According to DFT-PBEsol, tetragonal BaNi2As2 [I4/mmm] (+1.2% uniaxial strain along [110]) has a density of states within about 0.2 eV of the Fermi level of 0.743 states/eV per atom, an energy relative to the unstrained cell of 0.360 meV/atom and a uniaxial stress, positive in tension of 0.554 GPa.
According to MS2, W2VGe2Si4 [#12] has a density of states within about 0.2 eV of the Fermi level of 0.308 states/eV per atom.
At the DFT-PBE level, NaLiFe2Bi2 [#99] shows a density of states within about 0.2 eV of the Fermi level of 0.333 states/eV per atom and a largest spin moment on one atom of 2.642 μB.
At the DFT-PBEsol level, β-cobalt aluminide shows a density of states within about 0.2 eV of the Fermi level of 0.408 states/eV per atom and a mean Fermi velocity of 3.010 10⁵ m/s.
At the DFT-PBE level, WCrN2 [P3m1] (on the lattice of WMoN2) shows a density of states within about 0.2 eV of the Fermi level of 0.305 states/eV per atom, a mean Fermi velocity of 3.067 10⁵ m/s, a spin polarisation near the Fermi level of 25.22 %, a largest spin moment on one atom of 1.986 μB, a Drude plasma energy (mean over directions) of 2.799 eV and a Drude plasma energy (in the basal plane) of 3.289 eV.
According to optB88-vdW, TiPd [#166] (remark: doubtful) has a density of states within about 0.2 eV of the Fermi level of 1.302 states/eV per atom.
At the DFT-PBEsol level, HfZr2Se6 [#71] (remark: doubtful) shows a density of states within about 0.2 eV of the Fermi level of 0.393 states/eV per atom.
At the DFT (r2SCAN) level, Mo2Cr2CN3 [#156] (ε_biax = +1.5% in the (10-10) plane) (remark: doubtful) shows a density of states within about 0.2 eV of the Fermi level of 0.478 states/eV per atom.
According to PBE+D3(BJ), Hf2ZrSe3Te3 [#156] (ε_biax = +0.5% in the (0001) plane) has a density of states within about 0.2 eV of the Fermi level of 0.223 states/eV per atom, an energy relative to the unstrained cell of 0.393 meV/atom and a mean in-plane stress, positive in tension of 0.529 GPa.
At the DFT-PBEsol level, a 2D sheet of ZrTiP2Cl2 (biaxial in-plane strain ε = +1%) (remark: doubtful) shows a density of states within about 0.2 eV of the Fermi level of 0.138 states/eV per atom.
At the r²SCAN+rVV10 level, titanium mononitride shows a density of states within about 0.2 eV of the Fermi level of 0.404 states/eV per atom and a mean Fermi velocity of 7.376 10⁵ m/s.
At the PBE+D3(BJ) level, copper disulfide [#194] (remark: doubtful) shows a density of states within about 0.2 eV of the Fermi level of 0.487 states/eV per atom.